Task: estimate the PBEsol on r2SCAN+rVV10 geometries result for a free-standing (-111) slab of monoclinic (P21/c) Hf0.5Zr0.5O2 with 6 cation layers (Hf and Zr in alternate planes, with 2 H2O taken up on each face, doped with 2 La for Hf and 1 O vacancy per 44 Å² cell, dopants in the outermost cation layer at the face with the higher vacuum level before doping) (remark: not checked against measurements; includes a lasting rearrangement of the host).
Answer: energy to incorporate lanthanum from hexagonal La2O3 while expelling monoclinic HfO2 -0.211 eV per La

Q: What does HSE06-D3(BJ)//r2SCAN+rVV10 give for the etch step (*N)2(*NH)Si(SH) + HF(g) + H2O(g) → (*N)2SiF(SH) + *NH2 + H2O(g) (HF breaking the Si-N back bond (to *NH), with H2O as the proton's relay) on β-Si3N4(0001) with NH2 and NH coverages of 6.0 and 6.0 nm⁻² (1.50 nm² cell) (remark: r2SCAN+rVV10 missed its lab check on barriers; a higher saddle may lie on the way; a proton is already shared or passed in the adsorbed state; the path runs on past a lower adduct)?
A: The activation energy from the adsorbed state is 2.24 eV and the effective barrier (largest energy rise from an earlier to a later state along the pathway, including desorption) is 2.69 eV.